Simulation summary

LDA run on AgTl₂CrCl₆ [C2/m], neutral chlorine interstitial (Clᵢ), 30-atom supercell, elemental reference states (remark: doubtful: it includes the strain energy of another functional's geometry) finished: formation enthalpy = -0.6 eV
LDA run on Sc2TaNbO8 [C2], neutral Sc vacancy (site 1 of 2), 24-atom cell, from the pure elements (remark: doubtful: it includes the strain energy of another functional's geometry) finished: formation enthalpy = 15.2 eV
HSE run on Mg₄Ag₃Ge [R3̄m], neutral germanium vacancy (V_Ge), 32-atom supercell, elemental reference states (remark: doubtful: it includes the strain energy of another functional's geometry) finished: formation enthalpy = 0.6 eV
GGA-PBEsol run on Fr₂MoCl₆ [Fm3̄m], neutral molybdenum vacancy (V_Mo), 36-atom supercell, elemental reference states finished: formation enthalpy = 6.5 eV
r²SCAN run on Sn₅Ge₁₀Si [P3m1], neutral germanium vacancy (V_Ge) (site 8 of 10), 48-atom supercell, elemental reference states finished: formation enthalpy = 1.6 eV
r²SCAN+D3(BJ) run on Li₂PdBr₆ [P3̄1m], neutral lithium-on-bromine antisite defect (Li_Br), 27-atom supercell, elemental reference states finished: formation enthalpy = -1.4 eV
r²SCAN run on In5Ga3Te8 [I4/mmm], neutral In vacancy (site 1 of 2), 32-atom cell, from the pure elements finished: formation enthalpy = 0.5 eV
r²SCAN run on SnGe7Se7Te [Pmm2], neutral Se vacancy (site 4 of 5), 32-atom cell, from the pure elements (remark: doubtful: the cells may differ in a second way, such as a distortion that only some of them made, so their differences needn't come from the stated change) finished: formation enthalpy = 1.6 eV
r²SCAN+rVV10 run on InGa5P5As [Cm], neutral P-on-Ga antisite (site 2 of 5), 36-atom cell, from the pure elements finished: formation enthalpy = 2.6 eV
r²SCAN+rVV10 run on Cr₂FeGaN [P4/mmm], neutral gallium-on-chromium antisite defect (Ga_Cr), 30-atom supercell, elemental reference states (remark: doubtful: the cells may differ in a second way, such as a distortion that only some of them made, so their differences needn't come from the stated change) finished: formation enthalpy = 1.6 eV
SevenNet-l3i5 (machine-learned potential) run on artroeite (H₂PbAlO₂F₃), neutral fluorine vacancy (V_F) (next to 1 Al), 36-atom supercell, elemental reference states finished: formation enthalpy = 5.2 eV
r²SCAN+rVV10 run on Mg₂CdZnO₄ [P4/mmm], neutral zinc vacancy (V_Zn), 32-atom supercell, elemental reference states (remark: doubtful: it includes the strain energy of another functional's geometry) finished: formation enthalpy = 4.0 eV
OFR2 run on Hf5Te8 [C2/m], neutral Hf vacancy (site 1 of 3), 26-atom cell, Hf-rich (remark: doubtful: it includes the strain energy of another functional's geometry) finished: formation enthalpy = 0.4 eV
MACE-MPA-0 (machine-learned potential) run on GaAlNP [Cm], neutral nitrogen vacancy (V_N) (site 1 of 3), 36-atom supercell, elemental reference states finished: formation enthalpy = 3.1 eV
r²SCAN+D3(BJ)-ATM run on In₂GaAlP₄ [Pc], neutral phosphorus vacancy (V_P) (next to 1 Ga and 3 In), 32-atom supercell, elemental reference states finished: formation enthalpy = 2.5 eV
PET-OMat-S (machine-learned potential) run on ScNi₂Au [P4/mmm], neutral scandium-on-nickel antisite defect (Sc_Ni), 32-atom supercell, elemental reference states finished: formation enthalpy = 0.8 eV
r²SCAN+SOC run on YRh₄Ga₂Al [R3̄m], neutral rhodium vacancy (V_Rh) (14-fold site), 32-atom supercell, elemental reference states (remark: doubtful: it includes the strain energy of another functional's geometry) finished: formation enthalpy = 2.1 eV
r²SCAN+rVV10 run on HfCo₂NiSi₅ [P3m1], neutral nitrogen interstitial (Nᵢ), 36-atom supercell, elemental reference states finished: formation enthalpy = -1.4 eV
GGA-PBEsol run on Ta₃W₁₃ [Amm2], neutral tantalum vacancy (V_Ta) (next to 1 Ta and 7 W), Ta-rich limit, 32-atom supercell finished: formation enthalpy = 4.6 eV
r²SCAN run on TaNiGa [F4̄3m], neutral gallium vacancy (V_Ga), 24-atom supercell, elemental reference states finished: formation enthalpy = 4.7 eV
mBEEF run on Be₂ZnTe₃ [Cc], neutral beryllium-on-zinc antisite defect (Be_Zn), 36-atom supercell, elemental reference states (remark: doubtful: it includes the strain energy of another functional's geometry) finished: formation enthalpy = 0.1 eV
GGA-PBEsol run on Cs₂NaVF₆ [R3̄m], neutral vanadium vacancy (Vac_V) (site 2 of 2), 40-atom supercell, elemental reference states finished: formation enthalpy = 8.3 eV
BEEF-vdW run on SrCa₈Pd₆ [R3̄], neutral palladium vacancy (V_Pd), 30-atom supercell, elemental reference states (remark: doubtful: it includes the strain energy of another functional's geometry) finished: formation enthalpy = 1.8 eV
PET-OMAD-S (machine-learned potential) run on Sr4ScTi3O12 [Im-3m], neutral Sc-on-Ti antisite, 40-atom cell, from the pure elements finished: formation enthalpy = 2.5 eV
GGA-PBEsol run on Sr2Mg5In3 [P-4m2], neutral In-on-Mg antisite (site 4 of 4), 30-atom cell, from the pure elements finished: formation enthalpy = -0.7 eV
r²SCAN run on PtPd₂In [P4/mmm], neutral indium vacancy (V_In), 32-atom supercell, elemental reference states finished: formation enthalpy = 3.4 eV
GAM run on YTlSeTe [R3m], neutral selenium interstitial (Seᵢ), 28-atom supercell, elemental reference states (remark: doubtful: it includes the strain energy of another functional's geometry) finished: formation enthalpy = 1.2 eV
SCAN+rVV10 run on Sc₃Se [Pnma], neutral selenium vacancy (V_Se), Se-rich limit, 32-atom supercell (remark: doubtful: it includes the strain energy of another functional's geometry) finished: formation enthalpy = 4.5 eV
PET-MAD-S 1.6 (machine-learned potential) run on Mg₄Ag₃In [P4/mmm], neutral silver vacancy (V_Ag) (site 2 of 3), 64-atom supercell, elemental reference states finished: formation enthalpy = 0.7 eV
GGA-PBEsol run on CuCdAlS₃ [Cm], neutral aluminum-on-copper antisite defect (Al_Cu), 36-atom supercell, elemental reference states finished: formation enthalpy = 1.9 eV
r²SCAN run on La8As3PS4 [R-3m], neutral H interstitial, 32-atom cell, from the pure elements finished: formation enthalpy = 0.2 eV
N12 run on Cd₄ZnSe₂Te₃ [Imm2], neutral cadmium vacancy (V_Cd) (site 3 of 4), 30-atom supercell, elemental reference states (remark: doubtful: it includes the strain energy of another functional's geometry) finished: formation enthalpy = 2.5 eV